When a neutral magnesium-on-zinc antisite defect (Mg_Zn) in Mg7Zn (P-6m2) (48-atom cell) is calculated with HISS (remark: doubtful), the near-Fermi-level density of states (DOS, window half-width ≈ 0.4 eV) is 0.272 states/eV per atom. When a neutral cobalt-on-lithium antisite defect (Co_Li) in LiCo2O4 spinel (28-atom cell) is calculated with GGA-PBEsol, the near-Fermi-level density of states (DOS, window half-width ≈ 0.4 eV) is 0.751 states/eV per atom, the spin polarization ratio near the Fermi energy is -43.01 %, the total magnetization of the cell is 5.968 Bohr magnetons and the maximum local spin moment is 2.332 Bohr magnetons.